Hf0.5Zr0.5O2:La (Pca2₁, 12.5% cation-site substitution, 3.12% of O sites vacant for charge balance) (stress-free, one quasi-random Hf14Zr14La4O62 cell, uniform polarization reversal with oxygen crossing the cation planes, through Pbcm) was studied in r2SCAN (remark: the same calculation in r2SCAN+rVV10 missed its lab check; includes an atom's hop to another site; real films switch at far lower fields), where its forward-switching intrinsic E_c, from the steepest gradient of the energy–polarization path equals 16.4 MV/cm and its intrinsic coercive field from the maximum slope of the switching path, backward equals 32.7 MV/cm.
the reaction RuO(dmbd)* → RuO* + dmbd* on Ru(10-15) (dmbd: 2,3-dimethylbutadiene) was studied in optB88-vdW//rev-vdW-DF2 (remark: this method puts whole depositions too far uphill), where its reaction energy with each species adsorbed separately equals -0.66 eV.
the reaction Rh(cyclo[CH2CH2CHCHCH2CHCHCH])(EtCp)* → Rh(EtCp)* + cyclo[CH2CH2CHCHCH2CHCHCH]* on Rh(211) was studied in r2SCAN+rVV10//rev-vdW-DF2 (remark: the same calculation in rev-vdW-DF2 missed its lab check; close to its periodic image, so may depend on the cell's size; the barrier may be far too high, as the path may not begin at the reactant's lowest pose; the slab's lower magnetic state isn't used), where its forward barrier E_a,fwd, referenced to the adsorbed reactant equals 0.85 eV.
Within PBE0-D3(BJ)/SMD//B3LYP-D4, the breaking of the Si-O bond in a cluster model of SiO2, SiF3-OSi(OSiH3)3, on reaction with OH⁻ in the aqueous phase (3 further explicit waters, etchant at 1 mol/L, associative path) (remark: this method missed its lab check; the change with temperature is unreliable) is found to have a base-10 logarithm of the per-bond Eyring rate in s⁻¹ at 80 °C and an etchant concentration of 1 mol L⁻¹ of 2.4.